Calculated properties

| crystal | space group | case | theory | remark | result |
|---|---|---|---|---|---|
| Al3PSb2 | P3m1 | - | HSE | - | calculated largest eigenvalue gap in the neighborhood of the Fermi level 0.935 eV; calculated energy gap between occupied and unoccupied states 0.935 eV |
| magnesium germanium arsenide | I-42d | vanadium substituting for Mg, sublattice concentration 1/10 | HSE | doubtful | calculated largest eigenvalue gap in the neighborhood of the Fermi level 0.995 eV |